Calculated properties

When the (010) surface of CoNi3Si4 [Pmc21] (11.3 Å film) is calculated with PET-OMat-S (machine-learned potential), the surface energy σ is 2.55 J m⁻².
When the Sn2OFBr (110) surface [Cmme] (10.3 Å film) is calculated with HISS, the computed Eg (direct) is 3.288 eV.
We ran N12 on CaTaNi6 [P4/mmm] and found that its cell volume per atom is 12.7 Å^3/atom.
We ran r2SCAN on neutral antisite vanadium on the molybdenum sublattice (site 1 of 3) in VMo3Ge5Si3 [Pm] (24-atom cell, from the pure elements) and found that its E_form is 0.30 eV.
When Cs3BAs2 [C2/c] is calculated with PBEsol+D3(BJ), the formation energy from the elements is -0.50 eV per atom.
We ran r2SCAN on chlorine at the sulfur position (ClS) in Ag2HgSiS2Se2 [C2] (1 in 8) and found that its a-axis lattice constant is 12.84 angstrom, its b-axis lattice constant is 5.868 angstrom, its lattice parameter c is 5.862 angstrom, its mean distance between the dopant and the closest atom is 2.105 angstrom and its change in average atomic volume is 3.269 %.
We ran HSE06 on the Sc2Zr2Ag (110) surface [I4/mmm] (9.0 Å film) and found that its computed electronic band gap is 0.00 eV.
When a 2D form of zirconium disulfide (ZrS2) [R-3m] (5 layers) is calculated with HSE06+D3, the electron effective mass m* is 0.49 m_e.
When neutral antisite tellurium on the cadmium sublattice (TeCd) (site 1 of 4) in Cd6SSe2Te3 [Pmm2] (24-atom cell) is calculated with r2SCAN, the mean outward displacement of first-shell atoms from the defect site is 0.153 angstrom and the maximum host-atom displacement is 0.445 angstrom.
When a neutral vacant sodium site (VNa) (4-fold site) in sodium calcium pyrophosphate (Na2CaP2O7) [P-1] (48-atom cell, from the pure elements) is calculated with r2SCAN (remark: doubtful: it includes the strain energy of another functional's geometry), the E_form is 5.06 eV.
We ran mBEEF on Y6PbGeC2 [Fm-3m] and found that its formation energy from the elements is -0.69 eV per atom.
We ran PBEsol on the TaWCo4 (10-10) surface [P-3m1] (12.1 Å film) and found that its near-Fermi-level density of states (DOS, window half-width ≈ 0.2 eV) is 1.410 states/eV per atom.